compound & method & Nb Hirshfeld charge (first reactant) [e] & d(I–H) of the reacting bond in the second reactant [Å] & second-reactant Mayer bond order for the I–H bond that undergoes reaction & Hirshfeld (stockholder) charge of iodine in the second reactant [e] \\
\hline
gas-phase oxidative addition NbCp(CO)3 + HI → NbHCpI(CO)3 & ωB97X-D3(BJ) & 0.40 & 1.61 & 0.99 & -0.06 \\